Crystal, Space group, System, Theory, Theoretical energy gap [eV], lab value
Hf2Zr2TiN5, #107, -, r²SCAN+SOC, 0.00, -
W3S7O2, Cmmm, -, vdW-DF2, 0.00, -
Ti2VS3, #182, -, vdW-DF2, 0.00, -
orthorhombic FeS2, -, -, HSE, 2.57, -
K4BeP2, #166, "(11-20) face, thickness t = 8.3 Å", HSEsol, 0.81, -
RhPt3, P4/mmm, "(110) surface, 7.8 Å film", TASK, 0.00, -
ZrCuGa, P-6m2, "(11-20) surface, 8.3 Å film", HSE, 0.00, -
Mo2W3Al, Cm, -, HSE, 0.00, -
MgHfSb, P4/nmm, "(001) surface, 22.0 Å film", HSE12, 0.00, -
Mg3YScCo2, #12, -, HSEsol+SOC, 0.00, -
Cs2S, #62, "(010) face, thickness t = 13.2 Å", HSE, 2.25, -
Ir4Al, #87, "(110) face, thickness t = 8.5 Å", HSE, 0.00, -
V2ZnN, #194, -, HISS, 0.00, -
TaW2S6, #8, -, HSE06+D3(BJ), 0.00, -
MgTaN2, #141, "(101) face, thickness t = 11.5 Å", HSEsol+SOC, 0.00, -
Ni3Sn2Sb2, #8, -, PBEsol+DMFT, 0.00, -
AuN2Se, P-1, -, GW (G0W0@HSE06), 2.68, -
RhCu4Al5, -, "thin (110)-oriented layer, approx. thickness: 9 Å, orientation: {310} (parent cubic basis), substitution: Ag for outermost Cu", HSE, 0.00, -
ullmannite-type IrBiTe, -, "(001) face, thickness t = 9.8 Å", TASK, 0.17, -
ordered CdSe0.5Te0.5, #122, -, HSE, 1.44, -
wurtzite CdO, P63mc, -, r²SCAN, 0.18, "CdO (rock-salt, Fm-3m): band gap 0.8 eV (298 K, indirect)"
MgSbSe2I, C2/m, -, HSEsol, 1.84, -
EuMgBi2, Fmmm, -, HSEsol, 0.00, -
Fe8Sn, I4/mmm, "(001) surface, 3.6 Å film", GGA-PBEsol, 0.00, -